Calculated properties

DFT-r2SCAN gives Cr2MoV8 [No. 12] a highest spin moment in any atom-centred sphere of 1.35 μ_B. DFT-r2SCAN gives InMn8V3 [No. 156] a highest spin moment in any atom-centred sphere of 3.31 μ_B. DFT-r2SCAN gives FePt5Ga2 [Cmmm] a highest spin moment in any atom-centred sphere of 3.35 μ_B. r2SCAN+rVV10 gives IrMnTe4 [No. 10] a highest spin moment in any atom-centred sphere of 3.68 μ_B.